First-principles data

Crystal, Symmetry, System, Method, Remark, Result
monoclinic Au8 In1(100) surface, C2/m, 8.6 Å film, PET-MAD-S 1.6 (machine-learned potential), -, surface formation energy 0.97 J/m²
ZrB12, Fm-3m, "(001) surface, 7.4 Å film", HSE06, -, work function φ 5.49 eV
orthorhombic Al2 Ni10 S3 Se1, Amm2, -, rev-vdW-DF2, -, "DOS within ~0.4 eV of EF 0.575 states/eV per atom; energy of mixing ΔE_mix (reference states: Ni5AlSe2 and Ni5AlS2, both in space group I4/mmm) -0.763 meV/atom"
monoclinic Ag2 Ni6 Pb11 Sn1, Pm, -, PBEsol, -, enthalpy of formation 0.08 eV atom⁻¹
rhombohedral Al10 Mo1 Ni1, R-3, "Mn_{Ni} defect, 1 in 4", LDA, -, DOS within ~0.4 eV of EF 0.473 states/eV per atom
tetragonal Al1 Au3 Mn2(110) surface, P4mm, 9.5 Å film, MACE-MPA-0 (machine-learned potential), -, surface formation energy 0.76 J/m²
B1 Ga1 N1 P1, -, "In_{Ga} defect in a sheet, 1 in 8", WC, -, EA 4.05 eV
tetragonal Nb1 Ti1(110) surface, P4/mmm, 14.5 Å film, PBEsol, -, work function φ 4.75 eV
triclinic Ge9 Si3 Sn4, P1, "V_{Ge} (q = 0) defect (site 3 of 9), 32-atom cell, from the pure elements", SG4, doubtful: it includes the strain energy of another functional's geometry, energy of formation 1.44 eV
orthorhombic Mg1 O2 Sn1, Pmm2, "two-dimensional structure, 2 layers", HSE06, doubtful, EA 1.83 eV
cubic Al2 O1 Sc6, Fm-3m, -, PBEsol, -, enthalpy of formation -0.95 eV atom⁻¹
Ba2SiSe3S, P21, -, HSE06, -, volume per atom 30.0 A^3/atom
BaSb3, C2/m, "Sn substituting for Sb (3-fold site), 1 in 24", r²SCAN+SOC, -, DOS within ~0.4 eV of EF 0.158 states/eV per atom
Pt2 S1 Se3, -, two-dimensional structure, PBEsol, -, calculated maximum bandgap in the neighbourhood of the Fermi energy 1.445 eV; calculated electronic gap between occupied and empty levels 1.445 eV
orthorhombic Ir1 O1 Y3, Cmcm, -, SevenNet-l3i5 (machine-learned potential), -, enthalpy of formation -1.49 eV atom⁻¹
monoclinic As3 Ge2 Mg2 P1, C2, -, r2SCAN, -, K0 63 GPa